F-43m InP host with hafnium incorporated at 3.12% of the indium lattice positions (6.1×10²⁰ cm⁻³), periodic array of neutral dopants, at the undoped r2SCAN+rVV10 lattice, no spin-orbit coupling
functional: TASK on r2SCAN geometries
remark: not checked against measurements
total magnetization per dopant atom: 1 μB
spin magnetic moment at the Hf site: 0.53 μB
magnetic moment on the atoms neighboring Hf: -0.09 μB

cubic ZnS (F-43m) with In on 6.25% of the Zn sites (1.6×10²¹ cm⁻³), periodic array of neutral dopants, at the undoped r2SCAN lattice, no spin-orbit coupling
functional: r²SCAN
remark: not checked against measurements; its carriers are neither clearly free nor bound
total magnetization per dopant atom: 0.94 μB
spin magnetic moment at the In site: 0.31 μB
magnetic moment on the atoms neighboring In: 0.37 μB

Ta-substituted β-Ga2O3 (C2/m, Ta on Ga sites, Ta/(Ta+Ga) = 4.17 at.%, 1.6×10²¹ cm⁻³), periodic array of neutral dopants, site beside 6 O, at the undoped r2SCAN lattice, site symmetry m, no spin-orbit coupling
functional: HSE06 on r2SCAN geometries
remark: not checked against measurements; unreliable, as the coarse k-mesh may polarize the carriers falsely
total magnetization per dopant atom: 1 μB
spin magnetic moment at the Ta site: 0.74 μB
magnetic moment on the atoms neighboring Ta: -0.01 μB

2H-WSe2 (P63/mmc) with V on 12.5% of the W sites (2.0×10²¹ cm⁻³), bulk layered crystal, periodic array of neutral dopants, at the undoped r2SCAN+rVV10 lattice, no spin-orbit coupling
functional: HSE06 on r2SCAN+rVV10 geometries
remark: not checked against measurements
total magnetization per dopant atom: 1 μB
spin magnetic moment at the V site: 1.09 μB
magnetic moment on the atoms neighboring V: -0.22 μB

P3̅m1 HfS2 with As at 3.1×10²⁰ cm⁻³ on 1.04% of S sites, bulk layered crystal, periodic array of neutral dopants, at the undoped r2SCAN+rVV10 lattice, no spin-orbit coupling
functional: LAK on r2SCAN+rVV10 geometries
remark: not checked against measurements
total magnetization per dopant atom: 1 μB
spin magnetic moment at the As site: 0.30 μB
magnetic moment on the atoms neighboring As: 0.06 μB

heavily oxygen-doped BAs (F-43m, 1.1×10²¹ dopant atoms/cm³ on 3.12% of the arsenic sites), periodic array of neutral dopants, at the undoped r2SCAN lattice, site symmetry mm2, no spin-orbit coupling
functional: HSE06 on r2SCAN geometries
remark: not checked against measurements; another form is close in energy, and other methods may prefer it
total magnetization per dopant atom: 1 μB
spin magnetic moment at the O site: 0.03 μB
magnetic moment on the atoms neighboring O: 0.35 μB

4H-SiC (space group P6₃mc) with 0.781% of the Si atoms replaced by In (3.8×10²⁰ cm⁻³), periodic array of neutral dopants, site beside 4 C (hexagonal), at the undoped r2SCAN lattice, site symmetry 3m, no spin-orbit coupling
functional: TASK on r2SCAN geometries
remark: not checked against measurements; another form is close in energy, and other methods may prefer it; its carriers are neither clearly free nor bound
total magnetization per dopant atom: 0.34 μB
spin magnetic moment at the In site: 0.02 μB
magnetic moment on the atoms neighboring In: 0.09 μB

InGaZnO4 (R3m) with V on 11.1% of the Zn sites (1.4×10²¹ cm⁻³), crystal with Ga and Zn in separate layers, periodic array of neutral dopants, at the undoped r2SCAN lattice, no spin-orbit coupling
functional: TASK on r2SCAN geometries
remark: not checked against measurements
total magnetization per dopant atom: 2.02 μB
spin magnetic moment at the V site: 2.00 μB
magnetic moment on the atoms neighboring V: -0.14 μB

InGaZnO4 (R3m) with Pb on 11.1% of the In sites (1.4×10²¹ cm⁻³), crystal with Ga and Zn in separate layers, periodic array of neutral dopants, at the undoped r2SCAN lattice, no spin-orbit coupling
functional: HSE06 on r2SCAN geometries
remark: not checked against measurements
total magnetization per dopant atom: 1 μB
spin magnetic moment at the Pb site: 0.34 μB
magnetic moment on the atoms neighboring Pb: 0.60 μB

2H-MoSe2 (P63/mmc) with Cl on 1.56% of the Se sites (5.0×10²⁰ cm⁻³), bulk layered crystal, periodic array of neutral dopants, at the undoped r2SCAN+rVV10 lattice, site symmetry 3m
functional: r2SCAN+rVV10
remark: not checked against measurements; another form is close in energy, and other methods may prefer it; the moment in the relaxation may come from a coarse k-mesh
total magnetization per dopant atom: 0.27 μB

2H-MoTe2 (P63/mmc) with Tc on 4.17% of the Mo sites (5.4×10²⁰ cm⁻³), bulk layered crystal, periodic array of neutral dopants, at the undoped r2SCAN+rVV10 lattice, site symmetry mm2, no spin-orbit coupling
functional: r2SCAN on r2SCAN+rVV10 geometries
remark: not checked against measurements; another form is close in energy, and other methods may prefer it
total magnetization per dopant atom: 1 μB
spin magnetic moment at the Tc site: 0.53 μB
magnetic moment on the atoms neighboring Tc: 0.01 μB

Re-doped HfS2 (P3̅m1), 11.1% Re_Hf, 1.7×10²¹ cm⁻³, bulk layered crystal, periodic array of neutral dopants, at the undoped r2SCAN+rVV10 lattice, no spin-orbit coupling
functional: LAK on r2SCAN+rVV10 geometries
remark: not checked against measurements
total magnetization per dopant atom: 3 μB
spin magnetic moment at the Re site: 2.33 μB
magnetic moment on the atoms neighboring Re: 0.17 μB

2H-MoSe2:Cl (P63/mmc, [Cl] = 3.2×10²⁰ cm⁻³, 1% of Se sites), bulk layered crystal, periodic array of neutral dopants, at the undoped r2SCAN+rVV10 lattice, site symmetry 3m, no spin-orbit coupling
functional: r2SCAN on r2SCAN+rVV10 geometries
remark: not checked against measurements; another form is close in energy, and other methods may prefer it
total magnetization per dopant atom: 0.36 μB
spin magnetic moment at the Cl site: 0.01 μB
magnetic moment on the atoms neighboring Cl: 0.28 μB

HfS2 (P-3m1) with As on 2.08% of the S sites (6.2×10²⁰ cm⁻³), bulk layered crystal, periodic array of neutral dopants, at the undoped r2SCAN+rVV10 lattice, no spin-orbit coupling
functional: LAK on r2SCAN+rVV10 geometries
remark: not checked against measurements
total magnetization per dopant atom: 1 μB
spin magnetic moment at the As site: 0.31 μB
magnetic moment on the atoms neighboring As: 0.06 μB

R3m InGaZnO4 with 11.1% of the Ga atoms replaced by Se (1.4×10²¹ cm⁻³), crystal with Ga and Zn in separate layers, periodic array of neutral dopants, at the undoped r2SCAN lattice, site symmetry m, no spin-orbit coupling
functional: TASK on r2SCAN geometries
remark: not checked against measurements; another form is close in energy, and other methods may prefer it
total magnetization per dopant atom: 1 μB
spin magnetic moment at the Se site: 0.45 μB
magnetic moment on the atoms neighboring Se: 0.28 μB

rutile GeO2 (P42/mnm) doped with Mo on 2.08% of the Ge sites (7.5×10²⁰ cm⁻³), periodic array of neutral dopants, at the undoped r2SCAN lattice, no spin-orbit coupling
functional: LAK on r2SCAN geometries
remark: not checked against measurements
total magnetization per dopant atom: 2 μB
spin magnetic moment at the Mo site: 1.69 μB
magnetic moment on the atoms neighboring Mo: 0.05 μB

F-doped 2H-WS2 (P63/mmc, 6.25% of S sites substituted, 2.3×10²¹ cm⁻³), bulk layered crystal, periodic array of neutral dopants, at the undoped r2SCAN+rVV10 lattice, site symmetry m, no spin-orbit coupling
functional: r2SCAN on r2SCAN+rVV10 geometries
remark: not checked against measurements; another form is close in energy, and other methods may prefer it
total magnetization per dopant atom: 1 μB
spin magnetic moment at the F site: 0.05 μB
magnetic moment on the atoms neighboring F: 0.76 μB

3C polytype of SiC (F-43m) with beryllium substituting for 3.12% of the silicon at a dopant density of 1.5×10²¹ cm⁻³, periodic array of neutral dopants, at the undoped r2SCAN lattice, site symmetry 3m, no spin-orbit coupling
functional: TASK on r2SCAN geometries
remark: not checked against measurements; another form is close in energy, and other methods may prefer it; its carriers are neither clearly free nor bound
total magnetization per dopant atom: 0.96 μB
spin magnetic moment at the Be site: 0.03 μB
magnetic moment on the atoms neighboring Be: 0.40 μB

AlP (F-43m) with O on 1.56% of the P sites (3.8×10²⁰ cm⁻³), periodic array of neutral dopants, at the undoped r2SCAN lattice, site symmetry 3m, no spin-orbit coupling
functional: LAK on r2SCAN geometries
remark: not checked against measurements
total magnetization per dopant atom: 1 μB
spin magnetic moment at the O site: 0.07 μB
magnetic moment on the atoms neighboring O: 0.19 μB

BAs (F-43m) with O on 6.25% of the As sites (2.3×10²¹ cm⁻³), periodic array of neutral dopants, at the undoped r2SCAN lattice, site symmetry mm2, no spin-orbit coupling
functional: HSE06 on r2SCAN geometries
remark: not checked against measurements
total magnetization per dopant atom: 1 μB
spin magnetic moment at the O site: 0.03 μB
magnetic moment on the atoms neighboring O: 0.35 μB

heavily calcium-doped GaN (P63mc, 6.25% of the gallium replaced, 2.7×10²¹ dopant atoms/cm³), periodic array of neutral dopants, at the undoped r2SCAN lattice, no spin-orbit coupling
functional: LAK on r2SCAN geometries
remark: not checked against measurements
total magnetization per dopant atom: 1 μB
spin magnetic moment at the Ca site: 0.06 μB
magnetic moment on the atoms neighboring Ca: 0.70 μB

Cd-doped 4H-SiC (P6₃mc, 1.3×10²¹ cm⁻³, 2.78% of Si sites substituted), periodic array of neutral dopants, site beside 4 C (hexagonal), at the undoped r2SCAN lattice, site symmetry 3m, no spin-orbit coupling
functional: TASK on r2SCAN geometries
remark: not checked against measurements; another form is close in energy, and other methods may prefer it
total magnetization per dopant atom: 1.97 μB
spin magnetic moment at the Cd site: 0.21 μB
magnetic moment on the atoms neighboring Cd: 0.74 μB

diamond (Fd-3m) with Al on 3.12% of the C sites (5.5×10²¹ cm⁻³), periodic array of neutral dopants, at the undoped r2SCAN lattice, site symmetry -43m
functional: r²SCAN
remark: not checked against measurements; the moment in the relaxation may come from a coarse k-mesh
total magnetization per dopant atom: 0.87 μB

Cd-doped cubic BN (F-43m) with 3.12% of the B sites substituted (2.7×10²¹ cm⁻³), periodic array of neutral dopants, at the undoped r2SCAN lattice, no spin-orbit coupling
functional: TASK on r2SCAN geometries
remark: not checked against measurements
total magnetization per dopant atom: 1 μB
spin magnetic moment at the Cd site: 0.14 μB
magnetic moment on the atoms neighboring Cd: 0.47 μB